Calculated properties

[PBEsol] Zr5W [C2/m]: electronic DOS in a window of about ±0.2 eV centered on the Fermi energy = 1.306 states/eV per atom, Hill shear modulus = 40.56 GPa, Hill-averaged Young's modulus = 107.8 GPa, VRH Poisson's ratio = 0.328, polycrystalline longitudinal elastic wave velocity v_l = 4.328 km/s, polycrystalline shear wave velocity = 2.188 km/s
[BEEF-vdW] Ti2TaAu [Ama2], on the lattice of Ti2VAu (remark: doubtful: the average over energy may be far from the value at the Fermi level itself, and can even change the other way): electronic DOS in a window of about ±0.2 eV centered on the Fermi energy = 0.685 states/eV per atom
[LDA] Nb2InC (niobium indium carbide) [R-3m]: electronic DOS in a window of about ±0.2 eV centered on the Fermi energy = 0.451 states/eV per atom, average electron speed at the Fermi level = 4.622 10⁵ m/s
[WC] B19 VPt [Pmma], +4.5% uniaxial strain along [001], other dimensions held: electronic DOS in a window of about ±0.2 eV centered on the Fermi energy = 1.085 states/eV per atom, average electron speed at the Fermi level = 2.958 10⁵ m/s